Simulation summary

Formula, Space group, System, Theory, Remark, Result, experimental value
Ti2TaSi3C6, "P3m1, #156", -, PBE, doubtful: it includes the strain energy of another functional's geometry, heat of formation -0.12 eV/atom, -
tetragonal MgF2, -, started as Pnnm, SevenNet-l3i5 (machine-learned potential), -, energy relative to the rutile phase 0.000 meV per atom, -
wurtzite ZnSe, -, -, r2SCAN, -, T_m 1628 K; G_H 30.13 GPa; modulus of elasticity (Hill average) 78.36 GPa; elastic modulus C11 108.0 GPa; elastic modulus C12 49.29 GPa, "melting point 1515 °C (hexagonal); ZnSe (F-43m): shear modulus 29.1 GPa, Young's modulus 71 GPa (Kodak Irtran 4)"
Mg2SSe, "R-3m, #166", -, PBEsol, -, calculated minimum vertical band gap 2.699 eV, -